Task: estimate the rev-vdW-DF2//r²SCAN+rVV10 result for hexane adsorbed on α-cristobalite SiO2(101) with 4.9 single silanols per nm² (molecular adsorption, coverage 0.61 nm⁻²) (remark: the same calculation in r2SCAN+rVV10 missed its lab check).
Answer: E_ad (negative values indicate attraction to the surface) -0.42 eV

Task: estimate the ωB97M-V//r²SCAN+rVV10 result for 1,3-butadiene adsorbed on hydroxylated α-Al2O3(0001), with 15.3 bridging OH per nm² (coverage 0.73 per nm², intact) (remark: not checked against measurements).
Answer: E_ad (negative values indicate attraction to the surface) -0.50 eV

Task: estimate the vdW-DF2 result for BF3 adsorbed on bare Mo(110) (coverage 0.89 per nm², intact) (remark: the same calculation in r2SCAN+rVV10 missed its lab check).
Answer: E_ad (negative values indicate attraction to the surface) -0.27 eV

Q: What does ωB97M-V//r²SCAN+rVV10 give for MoF6 adsorbed on OH-terminated amorphous HfO2 (6.7 OH nm⁻²) (molecular adsorption, coverage 0.84 nm⁻²) (remark: not checked against measurements; partly dissociated, with a bond stretched by over 18%; one small patch, and a learned potential made the glass; a bond of the surface opens)?
A: The E_ad (negative values indicate attraction to the surface) is -2.24 eV.